Calculated properties

When Zn0.65Sn0.15Al0.13Si0.07Ox glass is calculated with r²SCAN (remark: a learned potential made the glass), the static dielectric constant is 12.1.
When In0.38Sn0.38Mg0.24Ox glass is calculated with r²SCAN (remark: a learned potential made the glass), the static dielectric constant is 14.4.
We ran r²SCAN on amorphous Zn43In31Sn26 oxide (remark: a learned potential made the glass) and found that its static dielectric constant is 14.9.
When titanium hafnium oxide glass (Hf/(Ti+Hf) = 0.12) is calculated with r²SCAN (remark: a learned potential made the glass), the static dielectric constant is 29.1.
When Nb0.5Si0.5Ox glass is calculated with r²SCAN (remark: a learned potential made the glass), the static dielectric constant is 9.08.
When amorphous H39Si22N21C18 at 2.007 g/cm³ is calculated with r²SCAN (remark: a learned potential made the glass), the static dielectric constant is 5.47.
When As–Sb–Se glass (15 at.% As, 21 at.% Sb and 64 at.% Se) is calculated with r²SCAN (remark: a learned potential made the glass), the static dielectric constant is 16.5.
We ran r²SCAN on HfSiZrOx glass (Hf:Si:Zr = 39:33:28) (remark: a learned potential made the glass) and found that its static dielectric constant is 13.4.
When GeSiOx glass (Ge:Si = 70:30) is calculated with r²SCAN (remark: a learned potential made the glass), the static dielectric constant is 5.30.
We ran r²SCAN on Sb–Se glass (42 at.% Sb and 58 at.% Se) (remark: a learned potential made the glass) and found that its static dielectric constant is 28.9.
When Hf0.62Al0.27Zr0.11Ox glass is calculated with r²SCAN (remark: a learned potential made the glass), the static dielectric constant is 18.4.
We ran r²SCAN on Hf0.73Y0.27Ox glass (remark: a learned potential made the glass) and found that its static dielectric constant is 18.8.